First-principles data

formula & symmetry & case & functional & remark & defect formation energy [eV] \\
\hline
TiMnGaC & P-6m2 & neutral titanium vacancy, 32-atom supercell, referenced to the pure elements & hybrid DFT (HSE06) & doubtful: it includes the strain energy of another functional's geometry & 3.92 \\
Y2RhSi2 & C2/m & neutral silicon vacancy (next to 3 Rh, 1 Si and 5 Y), 30-atom supercell, referenced to the pure elements & DFT (PBEsol) & - & 2.80 \\
CoGa4Al & I4/mcm & neutral gallium vacancy, 24-atom supercell, referenced to the pure elements & SOGGA11 & doubtful: it includes the strain energy of another functional's geometry & 0.32 \\
SnB2TiO6 & R-3 & neutral oxygen self-interstitial, 40-atom supercell, referenced to the pure elements & mBEEF & doubtful: it includes the strain energy of another functional's geometry & -0.67 \\
KLaTi2O6 & Imm2 & neutral potassium-on-lanthanum antisite, 40-atom supercell, referenced to the pure elements & DFT (PBEsol) & doubtful & 7.31 \\
MgHgTe2 & P-4m2 & neutral H interstitial, 32-atom cell, from the pure elements & r²SCAN+D3(BJ)-ATM & doubtful & 1.48 \\
ordered Hf0.5Zr0.5GeAs & P4mm & neutral zirconium-on-hafnium antisite, 24-atom supercell, referenced to the pure elements & r²SCAN+SOC & doubtful: it includes the strain energy of another functional's geometry & -0.33 \\
Nb2BGe & P6_3/mmc & neutral niobium vacancy, 32-atom supercell, referenced to the pure elements & DFT (r2SCAN) & doubtful & 4.74 \\
Ga4Al3N3P4 & Cm & neutral aluminum vacancy (next to 1 N), 42-atom supercell, referenced to the pure elements & BEEF-vdW & doubtful: it includes the strain energy of another functional's geometry & 3.31 \\
Sc2AuAl3 & R-3m & neutral gold-on-scandium antisite, 24-atom supercell, referenced to the pure elements & r²SCAN+SOC & doubtful: it includes the strain energy of another functional's geometry & 1.31 \\
MnCo7 & P4/mmm & neutral cobalt vacancy (site 4 of 4), supercell of 32 atoms, under cobalt-rich conditions & DFT (PBEsol) & - & 2.05 \\
NbMn8Ru3 & P3m1 & neutral manganese-on-ruthenium antisite (next to 12 Mn, 1 Nb and 3 Ru), 36-atom supercell, referenced to the pure elements & DFT (PBEsol) & - & 0.21 \\
AuIn2Sn2Sb & R-3m & neutral tin self-interstitial, 24-atom supercell, referenced to the pure elements & MS-B86bl & doubtful: it includes the strain energy of another functional's geometry & 0.41 \\
GeSeTe & C2 & neutral Se vacancy, 36-atom cell, from the pure elements & MACE-MPA-0+D3(BJ) (machine-learned potential) & - & 0.97 \\
Hf8CN7 & P2/m & neutral nitrogen vacancy (site 1 of 5), 32-atom supercell, referenced to the pure elements & DFT (PBEsol) & - & 3.35 \\
Ni4AgIn & F-43m & neutral indium vacancy, 24-atom supercell, referenced to the pure elements & SOGGA & not the ground state; doubtful: it includes the strain energy of another functional's geometry & 3.19 \\